Crystal & Symmetry & Functional & λep \\
\hline
NbMoN & #129 & linear response in PBEsol & 0.42 \\
CuIn2 & Fm-3m & linear response in r2SCAN & 0.32 \\
fluorite-type PtSn2 & #225 & linear response in PBEsol & 0.35 \\
L10 AgAu & - & linear response in PBEsol & 0.14 \\